First-principles data

Crystal; Symmetry; Case; Theory; Remark; Result
cubic yttrium(III) oxide; -; Mn incorporated on the Y sublattice, on the Y site with 6 O neighbours at a mean 2.28 Å, net spin 4 μB at charge 0 and 5 μB at charge -1; r2SCAN; such energies were too low in their lab check; "vertical emission energy if radiative (electron capture at charge 0) 0.70 eV; vertical photoionization energy (electron release from charge -1) 3.77 eV"
Pt(CO)₃·NC5H5 → Pt(CO)₃ + NC5H5 (gas phase); -; py: pyridine; B2GP-PLYP-D3(BJ)//ωB97X-D3(BJ); not checked against measurements; bond dissociation energy at 0 K 0.46 eV
Ru-site In in amorphous Ru₈₀P₂₀; -; mean over sites; r2SCAN; "not checked against measurements; a learned potential made the glass; sites were chosen for an easy hop of the host's atom"; binding energy to a neighbouring Ru vacancy (positive if they attract) 0.51 eV
cubic boron nitride; -; Co incorporated on the B sublattice, net spin 1 μB at charge +1 and 2 μB at charge 0; DD-r2SCAN + one-dimensional multiphonon theory with HSE06 coupling; "from an extrapolated curve; such values missed their lab check badly, and real capture can be far faster"; direct multiphonon capture cross-section at 300 K (hole capture at charge 0) 3.5e-17 cm²
a-InGaZnO (In:Ga:Zn = 10:1:1); -; "O atom (bonded to 3 In and 1 Ga; 2.90 Å from the defect) at an O vacancy holding two H (charge 0; as two H on metals; the missing O was bonded to 2 Ga and 1 Zn; nearest metals Ga at 1.6 Å, Ga at 2.1 Å, Zn at 2.1 Å, Ga at 3.2 Å and In at 3.5 Å)"; HSE06 on r2SCAN geometries; "such values missed their lab check; a learned potential made the glass; includes a lasting rearrangement of the glass"; quadrupole coupling C_Q of ¹⁷O -2.11 MHz
gas-phase reaction MoO₂F₂ + (CH₃)₃CNH₂ → MoO₂((CH₃)₃CNH)F + HF; -; -; ωB97M-V//ωB97X-D3(BJ); -; "Eckart tunneling factor at the highest transition state (100 °C) 1; Eckart tunneling factor at the highest transition state (200 °C) 1; Eckart tunneling factor at the highest transition state (300 °C) 1; Eckart tunneling factor at the highest transition state (400 °C) 1"
fcc Cu Σ7 (111) twist boundary with Ru; -; 0.86 solute atoms per nm²; r2SCAN; "this method missed its lab check; the solute's site lies off the boundary plane"; segregation energy from its most stable site in bulk Cu (negative if bound) (most stable site) 0.02 eV
BH₃(a) → BH₂(a) + H(a) on Rh(111) precovered with 1.3 hexafluoroacetylacetonato ligands/nm²; -; 1.57 nm² cell, hfac: hexafluoroacetylacetonate; optB88-vdW//rev-vdW-DF2; "the same calculation in rev-vdW-DF2 missed its lab check on clean surfaces' barriers; any barrier to entering the layer is left out"; energy of the transition state relative to the gas-phase reactant -2.39 eV
the reaction Ni(dmap)2* → Ni(CH3N(CH3)CH2C(CH3)O)(dmap)* + H* on Al/Ni-terminated NiAl(110) precovered with 12.2 Al per nm²; -; 1.64 nm² cell, dmap: 1-dimethylamino-2-propoxide; harmonic transition-state theory on rev-vdW-DF2; "this method missed its lab check on clean surfaces' barriers; only an estimate, as no saddle converged; may be too fast, as any rise to the separated fragments isn't counted; further bonds break past the saddle"; "log10 of the forward rate constant in s⁻¹ (200 °C) 0.4; log10 of the forward rate constant in s⁻¹ (300 °C) 2.8; log10 of the forward rate constant in s⁻¹ (400 °C) 4.6; log10 of the reaction probability per collision from the gas (300 °C) 0.0"
a-InGaZnO (In:Ga:Zn = 1:4:1); -; "Ga atom (bonded to 5 O; 3.20 Å from the defect) at an O vacancy (charge 0; the missing O was bonded to 3 In and 1 Ga; nearest metals Ga at 1.6 Å, In at 1.8 Å, In at 2.6 Å, In at 2.7 Å and Ga at 3.2 Å)"; r2SCAN; "such values missed their lab check; a learned potential made the glass"; "quadrupole coupling C_Q of ⁷¹Ga -20.3 MHz; field-gradient asymmetry η 0.16"
amorphous gallium zinc oxide with an atomic Ga:Zn ratio of 5:1; -; "Zn atom (bonded to 4 O; to 5 O without the defect; 3.71 Å from the defect) at an O vacancy holding one H (charge +1; as H on metal; the missing O was bonded to 3 Ga; nearest metals Ga at 1.6 Å, Ga at 2.0 Å, Ga at 3.0 Å, Ga at 3.1 Å and Zn at 3.3 Å)"; LAK on r2SCAN geometries; "such values missed their lab check; a learned potential made the glass; includes a lasting rearrangement of the glass"; quadrupole coupling C_Q of ⁶⁷Zn -14.6 MHz
a free-standing (001) film of 6 cation layers cut from antipolar orthorhombic (Pbca) ZrO2; -; indexed on a 10.1 × 5.3 × 5.1 Å cell, with 2 × (O replaced by NH) on each face per 53 Å² cell; r2SCAN+rVV10; not checked against measurements; "surface energy (mean of both faces, relative to the crystal and free NH3 and H2O at 0 K) 2.71 J/m²; energy relative to the bulk monoclinic (P21/c) phase and free NH3 and H2O at 0 K 768.9 meV per cation; energy of the crystal that it was cut from relative to the bulk monoclinic (P21/c) phase 21.0 meV per cation"
hydroxylated anatase TiO₂(001) surface (4.7 terminal OH/nm²); -; "surface O atom (bonded to 2 Ti, and to Hf of the adsorbate; 1.4 Å below the adsorbate-free surface's top heavy atom) beside intact adsorbed Hf(OMe)4, coverage 0.78 per nm²"; r2SCAN on r2SCAN+rVV10 geometries; the real surface's full reconstruction is left out; "Bader charge of O (ground state) -1.18 e; Bader charge of O (with the core hole, counting its charge) -0.76 e"
a-InGaZnO (In:Ga:Zn = 3:2:1); -; "In atom (bonded to 6 O; 3.49 Å from the defect) at an O vacancy (charge 0; the missing O was bonded to 1 In, 1 Ga and 2 Zn; nearest metals Ga at 1.7 Å, Zn at 2.0 Å, In at 2.4 Å, Zn at 2.5 Å and Ga at 3.2 Å)"; LAK on r2SCAN geometries; "such values missed their lab check, which had only other elements; a learned potential made the glass"; quadrupole coupling C_Q of ¹¹⁵In 98 MHz
IrCl(CO)₃(ads) → Ir(CO)₃(ads) + Cl(ads) on Ir(111) at a Zn precoverage of 15.5 nm⁻²; -; 1.03 nm² cell; RPBE//rev-vdW-DF2; "DFT didn't follow the whole path; it binds differently on the clean surface"; energy of the transition state less that on the clean surface, both relative to the gas 1.54 eV
a-InGaZnO (In:Ga:Zn = 2:1:1); -; "O atom (neighbours In at 2.07 Å (which has 4 O), In at 2.16 Å (5 O), In at 2.20 Å (5 O), In at 2.30 Å (4 O); 2.46 Å from the defect) at an O vacancy holding two H (charge 0; as two H on metals; the missing O was bonded to 3 In; nearest metals In at 1.9 Å, In at 2.1 Å, In at 2.3 Å, In at 3.1 Å and Ga at 3.4 Å)"; LAK ΔSCF on r2SCAN geometries; "not checked against measurements; a learned potential made the glass"; core-level O 1s binding-energy shift (relative to its element's mean in the defect-free film) 0.00 eV
amorphous In-Ga-Zn oxide (In:Ga:Zn = 1:1:2); -; O atom (bonded to 1 In, 1 Ga and 1 Zn at 1.85 to 2.08 Å), defect-free, quenched sample 7; HSE06 on r2SCAN geometries; "such values missed their lab check; a learned potential made the glass"; quadrupole coupling C_Q of ¹⁷O 4.14 MHz
AlTi₂C; P6₃/mmc, hexagonal; cleavage along the (112̄0) plane, MAX-phase structure, cut between atomic planes 1.53 Å apart, with Ti, Al and C outermost on both sides; r2SCAN+rVV10 on r2SCAN geometries; "not checked against measurements; r2SCAN probably overstates the clean faces' magnetism"; "rigid work of separation (both faces together, unrelaxed) 5.89 J/m²; peak traction (in rigid separation, estimated at r2SCAN's peak opening) 36.6 GPa"
diamond-cubic Ge; Fd-3m; Hg on Ge's site, at the measured lattice, charge -1, spin 1/2, about Cs symmetry, nucleus: Hg with 4 Ge at 2.50 to 2.59 Å, part of the defect, 2.59 Å from the atom with the most spin; PBEsol on HSE06 geometries; "probably depends on the cell's size; sensitive to the k-mesh; the isotropic part lacks core polarization"; "isotropic ¹⁹⁹Hg hyperfine coupling a -71.7 MHz; axial ¹⁹⁹Hg hyperfine coupling b (A∥ = a + 2b) 77.3 MHz"
gas-phase dissociative electron attachment e⁻ + Mn(OH)(hfac) → Mn(hfac) + OH⁻; -; hfac: hexafluoroacetylacetonato; PBE0-D3(BJ)//ωB97X-D3(BJ); not checked against measurements; thermochemical threshold energy at 0 K 2.61 eV
carbon (C); Fd3̄m, cubic; defect pair of a substitutional O atom and a substitutional Be atom, charge +1, spin 1/2, about Cs symmetry; r2SCAN on HSE06 geometries; -; "net spin on all the Be atoms 0.09 electrons; net spin on all the C atoms 0.90 electrons; net spin on all the O atoms 0.01 electrons"
bare CoSi2(111), ending in a Si-Co-Si trilayer; -; ordered monolayer of the thiol C10H5F17S (R-SH → RS* + ½ H2, R = 1H,1H,2H,2H-perfluorodecyl), 2.34 molecules per nm², 2 per cell; BEEF-vdW on rev-vdW-DF2 geometries; not checked against measurements; "reaction energy per molecule (from the uncoated surface and the gas, negative if favourable) -1.99 eV; work function of the uncoated surface 5.37 eV"
the gas-phase dissociative ionization e⁻ + NbCl5(py) → NbCl5⁺ + pyridine + 2 e⁻; -; py: pyridine; PBE0-D3(BJ)//ωB97X-D3(BJ); not checked against measurements; thermochemical threshold energy at 0 K 11.15 eV
Ba-doped Sr₄Ti₃O₁₀ (Ruddlesden-Popper phase, 2 Sr replaced per 2 formula units); -; lowest arrangement found, stress-free, space group Cm; PBEsol; not checked against measurements; "lowest zone-center optical phonon (34-atom cell, no LO-TO splitting) 49 cm-1; highest zone-center optical phonon (34-atom cell, no LO-TO splitting) 798 cm-1"